DFT results

| compound | symmetry | system | functional | calculated largest eigenvalue gap in the neighborhood of the Fermi level [eV] | calculated HOMO-LUMO gap [eV] | experimental value |
|---|---|---|---|---|---|---|
| triclinic Ba₆Ni₂SiO₇ | P1, no. 1 | intermediate pair configuration | r2SCAN+rVV10 | 0.583 | 0.583 | - |
| orthorhombic PbHgZn₂Te₄ | Pmm2, no. 25 | neutral Zn vacancy defect (Vac_Zn), supercell size: 32 atoms | PBEsol | 0.623 | 0.000 | - |
| monoclinic Y₄Sc₂O₉ | C2/m, no. 12 | - | PBEsol | 3.945 | 3.945 | - |
| orthorhombic magnesium orthovanadate | Cmce, no. 64 | Ge on the vanadium site (Ge_V), on 1 of 4 sublattice sites | LDA+U | 3.205 | 0.000 | undoped Mg3V2O8 (Cmce): optical gap = 3.85 eV (fundamental absorption boundary, optical absorption) |